First-principles data

When dissolved Au in TiSi2 (space group Fddd) (rich limits set by the pure elements or spontaneous vacancies, ignoring other compounds) is calculated with optB86b-vdW on r2SCAN geometries (remark: the same calculation in r2SCAN missed its lab check), the equilibrium activation energy of diffusion by Si vacancies, from its most stable site (Ti-rich) is 2.06 eV and the equilibrium activation energy of diffusion by Si vacancies, from its most stable site (Si-rich) is 3.22 eV.
We ran r2SCAN meta-GGA on Sn solute in orthorhombic NiSi (space group No. 62) (rich conditions defined by equilibrium with the elemental solids or by vacancy formation energies falling to zero, other intermetallic or compound phases disregarded) (remark: this method missed its lab check; this route is in doubt) and found that its equilibrium activation energy of diffusion by Si vacancies, from its most stable site (Ni-rich) is 1.85 eV and its equilibrium activation energy of diffusion by Si vacancies, from its most stable site (Si-rich) is 2.79 eV.
When Li solute in tetragonal MoSi<sub>2</sub> (space group No. 139) (rich conditions defined by equilibrium with the elemental solids or by vacancy formation energies falling to zero, other intermetallic or compound phases disregarded) is calculated with optB86b-vdW on r2SCAN geometries (remark: the same calculation in r2SCAN missed its lab check; may not be converged with the cell's size; this route is in doubt), the equilibrium activation energy of diffusion by Si vacancies, from its most stable site (Mo-rich) is 2.51 eV and the equilibrium activation energy of diffusion by Si vacancies, from its most stable site (Si-rich) is 3.20 eV.
We ran RPBE on r2SCAN geometries on Au solute in hexagonal TaSi<sub>2</sub> (space group No. 180) (rich conditions defined by equilibrium with the elemental solids or by vacancy formation energies falling to zero, other intermetallic or compound phases disregarded) (remark: the same calculation in r2SCAN missed its lab check) and found that its equilibrium activation energy of diffusion by Si vacancies, from its most stable site (Ta-rich) is 1.92 eV and its equilibrium activation energy of diffusion by Si vacancies, from its most stable site (Si-rich) is 2.58 eV.